First-principles data

threefold-coordinated Ga atom with one dangling bond and three N neighbours, near the interface between SiO2 and the polar faces of Al0.25Ga0.75N, 0.6 Å into the Al0.25Ga0.75N from interface 1, the metal face, (0001), of Al0.25Ga0.75N against SiO2, total charge 0, reaction: among the atoms of Ga• + HF, a step that breaks F-H and forms Al-F and O-H
functional: r²SCAN+rVV10
remark: one path at one site in one model; an end point may not be fully relaxed; the path dips below its end; not checked against measurements
energy of reaction (final minus initial state): -1.07 eV

SiO2 on strained Si0.75Ge0.25(110), lattice-matched in-plane to Si, Si dangling bond (backed by three Si, a centre of the Pb family) near the interface, 0.7 Å into the Si0.75Ge0.25 from interface 2, total charge -1, reaction: Si-H + H in a bond of the channel → bare Si + H2
functional: r2SCAN meta-GGA
remark: one path at one site in one model; the bonds that change differ from those named; the same calculation in HSE06 missed its lab check
energy of reaction (final minus initial state): -0.19 eV

V_O near the orthorhombic HfO2(100)/amorphous SiO2 interface, 0.3 Å into the orthorhombic HfO2 from interface 1, total charge +2, reaction: H in the O vacancy + H on a nearby anion → the vacancy + H2
functional: HSE06 hybrid DFT
remark: one path at one site in one model; an end point may not be fully relaxed; the path dips below its end; not checked against measurements
energy of reaction (final minus initial state): -0.30 eV

V_O near the a-Al2O3/1L-WSe2 interface, 1.7 Å into the amorphous Al2O3 from interface 1, total charge +2, reaction: H in the O vacancy + H on a nearby anion → the vacancy + H2
functional: r²SCAN+rVV10
remark: one path at one site in one model; may include a change elsewhere in the stack; an end point may not be fully relaxed; the reactants have a lower arrangement; not checked against measurements
energy of reaction (final minus initial state): -1.15 eV

an O vacancy near the interface of La-doped HfO2/SiO2 on Si(001), 1.8 Å into the amorphous HfO2 from interface 2, the first interface of SiO2 with HfO2, total charge 0, reaction: among the atoms of the O vacancy + H2, a step that breaks La-H, Hf-H and Hf-H and forms La-H, Hf-H and Hf-H
functional: RPBE
remark: one path at one site in one model; not checked against measurements
energy of reaction (final minus initial state): 0.00 eV

near-interface As dangling bond in Al2O3/In0.5Ga0.5As(110) with two As-Ga back bonds and one As-In back bond, 1.1 Å into the In0.5Ga0.5As from interface 2, the lower (110) face of In0.5Ga0.5As against Al2O3, total charge -1, reaction: As-H + H in a bond of the channel → bare As + H2
functional: HISS
remark: one path at one site in one model; the bonds that change differ from those named; the reactants have a lower arrangement; the products have a lower arrangement; not checked against measurements
energy of reaction (final minus initial state): -1.01 eV

near-interface N dangling bond in Al2O3/Al0.25Ga0.75N(0001) with two N-Ga back bonds and one N-Al back bond, 1.1 Å into the Al0.25Ga0.75N from interface 2, the N face, (000-1), of Al0.25Ga0.75N against Al2O3, total charge 0, reaction: N-H → bare N + H on a nearby anion
functional: RPBE
remark: one path at one site in one model; the end is hardly a minimum; not checked against measurements
energy of reaction (final minus initial state): 2.06 eV

regular Si-O bond near the interface of SiO2 on Si(001), 0.7 Å into the amorphous SiO2 from interface 1, total charge 0, reaction: Si-O + NH3 → Si-NH2 + H-O
functional: RPBE
remark: one path at one site in one model; the bonds that change differ from those named; not checked against measurements
energy of reaction (final minus initial state): 1.75 eV